amorphous InGaZnO4 of low density (5.53 g/cm³), H atom (neighbours Zn at 1.79 Å (which has 5 O), Zn at 1.82 Å (3 O); nearest O at 2.31 and 2.51 Å) at interstitial H (charge 0; as H on metal; nearest metals Zn at 1.8 Å, Zn at 1.8 Å, Zn at 2.8 Å, Ga at 3.1 Å and Ga at 3.1 Å); LAK on r²SCAN geometries (remark: a learned potential made the glass; the structure isn't a minimum in HSE06; this form is never the stable one in HSE06); local s spin magnetization inside the PAW sphere: 0.176 electrons